Calculated properties

compound & space group & functional & remark & electronic part of the linear electro-optic coefficient r$_{51}$ [pm/V] & electronic part of the linear electro-optic coefficient r$_{13}$ [pm/V] & electronic part of the linear electro-optic coefficient r$_{33}$ [pm/V] & electronic part of the linear electro-optic coefficient r$_{22}$ [pm/V] & electronic part of the linear electro-optic coefficient r$_{41}$ [pm/V] & electronic part of the linear electro-optic coefficient r$_{11}$ [pm/V] \\
\hline
SrBi$_{2}$SnO$_{6}$ & R3, no. 146 & r2SCAN & signs depend on the cell's orientation & -0.97 & -0.91 & -0.61 & -0.40 & 0.00 & -0.37 \\